Crystal; Space group; System; Functional; Remark; Onset of strong absorption (10 per μm) [eV]; Reflectance at 589 nm [%]; Refractive index at 589 nm; Extinction coefficient at 589 nm; Refractive index at 193 nm; Extinction coefficient at 193 nm; experiment
3R graphite (carbon); -; ε_[0001] = -1%, uniaxial; rev-vdW-DF2; doubtful: so small a gap may close between the k-points; 0.169; 26.85; 2.597; 1.124; 0.940; 0.432; unstrained C (diamond, Fd-3m): refractive index 2.418 (at 589 nm, 298 K)
monoclinic SiSSe; P21/c; ε_[001] = +2%, uniaxial; rev-vdW-DF2; -; 3.154; 21.83; 2.754; 0.000; 2.448; 1.809; -